Calculated properties

## m-HfO2, Al substitutional on Hf neighboring a Ba substitutional on Hf (AlHf–BaHf), charge -3, atom: Al with 5 O at 1.78 to 2.01 Å, part of the defect
PBEsol ΔSCF on r2SCAN geometries results
remark: such values missed their lab check, which had only other elements
Al 2p core-level binding energy shift relative to substitutional Al on the Hf site in charge state -1: -0.79 eV